BaSc2O2 [I4/mmm], temperature: 1200 by PET-MAD corrected by r2SCAN+rVV10, by classical dynamics => mean linear thermal expansion coefficient from 300 to 1200 K by molecular dynamics with a DFT-corrected potential 0.2 ×10⁻⁶ K⁻¹
Ti6Ni7Ga16 [Fm-3m], temperature: 1200 by PET-MAD corrected by r2SCAN, by classical dynamics => mean linear thermal expansion coefficient from 300 to 1200 K by molecular dynamics with a DFT-corrected potential 17.9 ×10⁻⁶ K⁻¹